DFT (PBEsol) run on In (indium), thin film exposing the (001) face, about 11 Å thick, with Sn for the outermost In (remark: doubtful: the k-mesh, or the interpolation on it, may be too coarse) finished: DOS near EF (about ±0.2 eV) = 0.495 states/eV per atom
DFT (PBE) run on monoclinic Rh-Ni compound Rh3Ni2 (space group #12), (100) face, 3.8 Å film finished: DOS near EF (about ±0.2 eV) = 1.952 states/eV per atom, spin polarization around the Fermi energy = -40.69 %, largest local magnetic moment (spin contribution) = 0.839 Bohr magnetons
vdW-DF-C09 run on rhombohedral InGaNSb (space group #160), (11-20) face, 5.8 Å film (remark: doubtful) finished: DOS near EF (about ±0.2 eV) = 0.141 states/eV per atom
PBE+D3(BJ) run on orthorhombic VOClBr (space group #44), atomically thin sheet, 2 layers finished: DOS near EF (about ±0.2 eV) = 0.346 states/eV per atom, spin polarization around the Fermi energy = 99.96 %, largest local magnetic moment (spin contribution) = 1.075 Bohr magnetons
DFT (PBEsol) run on bcc iron finished: DOS near EF (about ±0.2 eV) = 0.950 states/eV per atom, mean Fermi speed = 4.166 10⁵ m/s, spin polarization around the Fermi energy = 44.73 %, largest local magnetic moment (spin contribution) = 2.086 Bohr magnetons; vs experimental value: ordered moment = 2.2 μB (bcc, for Fe, 0 K, neutron diffraction)
DFT (r2SCAN) run on Cu-Al compound Cu2Al3, thin film exposing the (010) face, about 9 Å thick ({331} on the underlying cubic axes) finished: DOS near EF (about ±0.2 eV) = 0.328 states/eV per atom
DFT (PBE) run on marcasite iron ditelluride, (010) face, 15.4 Å film (remark: doubtful) finished: DOS near EF (about ±0.2 eV) = 0.643 states/eV per atom
DFT (PBEsol) run on orthorhombic WRuO4 (tungsten ruthenium oxide) (space group #65) finished: DOS near EF (about ±0.2 eV) = 0.473 states/eV per atom, isotropic shear modulus μ (Hill approximation) = 114.1 GPa, isotropic Young's modulus in the Voigt–Reuss–Hill (VRH) scheme = 301.6 GPa